Computed values

Formula, System, Theory, Remark, Result
wurtzite Al0.67Sc0.33N with Y on 8.33% of the cation sites, "stress-free, one quasi-random Al28Sc16Y4N48 cell", r2SCAN+rVV10, this method missed its lab check, electromechanical coupling kt² 21.9 %
amorphous Al2O3 with 7.2 OH per nm², "surface Al atom (bonded to 3 O, and to S of the adsorbate; 1.7 Å below the adsorbate-free surface's top heavy atom) beside reacted atomic S (turned into HOS (with OH from the slab, on Al)), coverage 0.90 per nm²", HSE06 ΔSCF on r2SCAN+rVV10 geometries, "its lab check passed, but had no case like this; one small patch, and a learned potential made the glass; the surface is metastable, as it has a lower form; other products may be lower", core-level Al 2p3/2 binding-energy shift (relative to the substrate's own line) 0.48 eV
post-reaction complex of the ligand exchange NbCl5 + Al(C2H5)3 → Nb(C2H5)Cl4 + Al(C2H5)2Cl in the gas phase, in the singlet electronic state, PBE0-D3(BJ)//ωB97X-D3(BJ), not checked against measurements, enthalpy at 298 K relative to the separated reactants -137.6 kJ/mol
monoclinic zirconia, "Ag_Zr, global-minimum configuration found for each charge state", DFT-HSE06, not checked against measurements, "lowest principal value of the elastic dipole (positive if it expands the crystal) (charge -3, Fermi level at the valence band top) 5.6 eV; middle principal value of the elastic dipole (positive if it expands the crystal) (charge -3, Fermi level at the valence band top) 15.8 eV; highest principal value of the elastic dipole (positive if it expands the crystal) (charge -3, Fermi level at the valence band top) 23.4 eV"
pristine Mo(110), "surface Mo atom (bonded to 10 Mo, and to Si and Cl of the adsorbate; 0.1 Å above the adsorbate-free surface's top heavy atom; one of 3 alike) beside reacted SiHCl3 (split into SiH (on Mo) and 3 × Cl (on Mo)), areal coverage of 0.89 per square nanometer", PBEsol ΔSCF on r2SCAN+rVV10 geometries, "its lab check passed, but had no case like this; other products may be lower", "core-level Mo 3d5/2 binding energy (from the Fermi level, calibrated to one measured line) 227.77 eV; core-level Mo 3d5/2 binding-energy shift (relative to the substrate's own line) -0.13 eV"
gas-phase dissociative ionization e⁻ + PO(OMe) → P(OMe) + O⁺ + 2 e⁻, -, r2SCAN-D4//ωB97X-D3(BJ), not checked against measurements, thermochemical threshold energy at 0 K 20.70 eV
tetrakis(dimethylamido)hafnium adsorbed on bare Rh(111), "adsorbed without dissociation, 1.01/nm²", rev-vdW-DF2, -, shortest bond from adsorbate Hf to surface Rh 2.79 Å
a Si dangling bond (backed by two O and one Si) near the interface of SiO2 on Si0.75Ge0.25(110) strained to Si, "1.4 Å into the amorphous SiO2 from interface 1, total charge 0, reaction: Si-H + HF → Si-F + H2", RPBE, one path at one site in one model; the products have a lower arrangement; not checked against measurements, reverse barrier 1.82 eV; reaction energy (final less initial state) -0.34 eV
"Si(100)-(2×1), with one H on each dimer atom", "C atom (in C8H11O2Si; bonded to H and 2 C; one of 5 alike) of the adsorbed product of the step Si-H* + SiPh(OMe)3 → Si-SiPh(OMe)2* + MeOH, coverage 0.85 per nm²", r2SCAN+rVV10, the product may have lower forms, bond length C-H 1.08 Å; shortest bond length C-C 1.39 Å; longest bond length C-C 1.40 Å; height above the adsorbate-free surface's top heavy atom 4.0 Å
amorphous form of Ga2O3, "O atom (of a hydroxyl; neighbours Ga at 1.89 Å (which has 4 O), Ga at 1.99 Å (5 O); H at 0.985 Å; 0.98 Å from the defect) at interstitial H (charge +1; as a hydroxyl; nearest metals Ga at 2.4 Å, Ga at 2.5 Å, Ga at 2.8 Å, Ga at 3.3 Å and Ga at 3.3 Å), 1 eV smearing, energy calibration from the experimental ZnO peak position", r2SCAN with half a core hole, such values missed their lab check; a learned potential made the glass; includes a lasting rearrangement of the glass, onset of the O K-edge absorption (where the cross-section reaches 0.25 Mb) 534.74 eV; centroid of the O K-edge absorption (over 528 to 548 eV) 540.67 eV; peak energy of the O K-edge absorption (the only peak) 540.1 eV
gas-phase abstraction Mo(PhEt)2 + H → Mo(cyclo[C(CH2CH2)CHCHCHCHCH])(PhEt) + H2, PhEt: ethylbenzene, PBE0-D3(BJ)//ωB97X-D3(BJ), the same calculation in ωB97M-V missed its lab check on transition metals' reaction enthalpies, reaction enthalpy at 298 K -5.9 kJ/mol
amorphous indium gallium zinc oxide with an atomic ratio of In:Ga:Zn = 2:1:1, "O atom (bonded to 2 In and 2 Zn; 3.79 Å from the defect) at an O vacancy holding one H (charge -1; as H on metal; the missing O was bonded to 2 In and 1 Ga; nearest metals Ga at 1.5 Å, In at 1.7 Å, In at 2.3 Å, Ga at 3.8 Å and In at 3.9 Å)", DFT-r2SCAN, "such values missed their lab check; a learned potential made the glass; metals trap two of the electrons, and in HSE06 such forms are almost never as stable as charge +1", quadrupole coupling C_Q of ¹⁷O 4.31 MHz; field-gradient asymmetry η 0.36